Simulation summary

Task: estimate the N12 result for RaPtBiO6 [P312].
Answer: electronic density of states near the Fermi level (within about 0.4 eV) 0.657 states/eV per atom

Q: What does LDA give for Si_In in CsCl-type RhIn (12.5% Si)?
A: The electronic density of states near the Fermi level (within about 0.4 eV) is 0.572 states/eV per atom.

Q: What does TASK give for a neutral Ta vacancy (next to 8 Mo) in TaMo [P4mm] (24-atom cell)?
A: The electronic density of states near the Fermi level (within about 0.4 eV) is 0.751 states/eV per atom.

Task: estimate the PBEsol result for Vac_Te^× (next to 1 Ca and 5 La) in CaLa3Te4 [Cmmm] (32-atom cell).
Answer: electronic density of states near the Fermi level (within about 0.4 eV) 0.643 states/eV per atom

Task: estimate the LDA result for Ba3SrCa2Pd3Ag3 [C2].
Answer: electronic density of states near the Fermi level (within about 0.4 eV) 0.507 states/eV per atom

Task: estimate the vdW-DF3-opt1 result for Vac_Si^× (site 4 of 6) in Si6GeSn5 [Cm] (36-atom cell).
Answer: electronic density of states near the Fermi level (within about 0.4 eV) 0.217 states/eV per atom

Q: What does HSE06 give for Hf_Ti (6-fold site) in Ti5CuSb2 [I4/mcm] (5% Hf)?
A: The electronic density of states near the Fermi level (within about 0.4 eV) is 0.696 states/eV per atom.

Q: What does r²SCAN give for Hf6ReW2Pt3 [Cmmm]?
A: The electronic density of states near the Fermi level (within about 0.4 eV) is 0.575 states/eV per atom, the polycrystalline shear modulus in the Voigt-Reuss-Hill approximation is 69.47 GPa, the Young's modulus (Voigt–Reuss–Hill average) is 186.3 GPa, the ΔH_mix relative to Hf2RePt (P4/mmm) and Hf2WPt (P4/mmm) is 2.959 meV atom⁻¹, the ν (Hill average) is 0.341 and the aggregate compressional wave velocity V_P is 4.112 km/s.

Q: What does LDA give for Ga_Al (site 1 of 3) in LaScAl4 [Pmma] (1 in 16)?
A: The electronic density of states near the Fermi level (within about 0.4 eV) is 0.568 states/eV per atom.

Task: estimate the optB88-vdW result for LaScPd6 [P4/mmm].
Answer: electronic density of states near the Fermi level (within about 0.4 eV) 0.489 states/eV per atom

Q: What does GAM give for Cd substituting for Zn (site 3 of 3) in Ti2Zn5Sn [Pbam] (1 in 20)?
A: The electronic density of states near the Fermi level (within about 0.4 eV) is 0.445 states/eV per atom.

Task: estimate the HISS result for Ta_Y (13-fold site) in Y4Ir3Au [P4/mmm] (12.5% Ta).
Answer: electronic density of states near the Fermi level (within about 0.4 eV) 0.392 states/eV per atom

Task: estimate the rev-vdW-DF2 result for Ag_Mo in TaMoN [P4/nmm] (12.5% Ag).
Answer: electronic density of states near the Fermi level (within about 0.4 eV) 0.388 states/eV per atom

Q: What does HSE06 give for Rh_La^× in LaRhCuZn [R3m] (32-atom cell)?
A: The electronic density of states near the Fermi level (within about 0.4 eV) is 0.392 states/eV per atom.

Task: estimate the PBEsol result for Ag_Rh in ScRh2Ni [P4/mmm] (1 in 16).
Answer: electronic density of states near the Fermi level (within about 0.4 eV) 1.066 states/eV per atom

Task: estimate the HISS result for Pd substituting for Mo in Mo2Ga2C [P63/mmc] (1 in 16).
Answer: electronic density of states near the Fermi level (within about 0.4 eV) 0.248 states/eV per atom